Calculated properties

compound; symmetry; functional; remark; result
S14 Tm11; C2/m; r2SCAN; 4f levels left out; computed band gap 0.00 eV
Ca2 In1 Sb13; Fm3̄m; r2SCAN+rVV10; -; "shear modulus μ 14 GPa; modulus of elasticity 39 GPa"
S14 Se10 Te6 W15; P6̄; r2SCAN with independent particles and HSE06's gap, where absorption reaches 1 per μm; -; photon energy at which the absorption coefficient reaches 1 μm⁻¹ 1.16 eV
In1 Ir4 Sc3; Im3̄m; r2SCAN; -; bulk modulus K 188 GPa